Formula  Space group  Case  Functional  Result
W6Mo2Ta  #44  -  DFT-PBEsol  electronic density of states near the Fermi level (within about 0.4 eV) 0.425 states/eV per atom; mixing enthalpy with respect to I4/mmm TaW8 and I4/mmm TaMo8 -8.641 meV/atom
Mg4Zn3  R-3  neutral B interstitial, 28-atom cell  DFT-PBEsol  electronic density of states near the Fermi level (within about 0.4 eV) 0.323 states/eV per atom
AlFe6Ge  #187  neutral aluminum on the iron site (site 2 of 2), 24-atom cell  OFR2  electronic density of states near the Fermi level (within about 0.4 eV) 0.674 states/eV per atom; spin polarization ratio near the Fermi energy -28.81 %; net spin magnetization integrated over the cell 37.49 Bohr magnetons; max. atomic spin moment m_s 2.348 Bohr magnetons
Ga7Cu2Sr3  #12  manganese-for-copper substitution, 1 in 6  DFT-r2SCAN  electronic density of states near the Fermi level (within about 0.4 eV) 0.367 states/eV per atom; spin polarization ratio near the Fermi energy -3.07 %; net spin magnetization integrated over the cell 4.131 Bohr magnetons; max. atomic spin moment m_s 3.975 Bohr magnetons